Simulation summary

| crystal | space group | case | functional | hull distance of the fully Li-depleted structure [meV/atom] |
|---|---|---|---|---|
| LiNiFeV₂O₈ | No. 8 | element: Li | r2SCAN+U | 53 |
| LiMn₂AsO₆ | No. 146 | element: Li | r²SCAN | 78 |
| LiCoP3O9 | P21 | element: Li | r2SCAN+U | 56 |
| LiCrMo₂O₈ | No. 3 | element: Li | r2SCAN+U | 81 |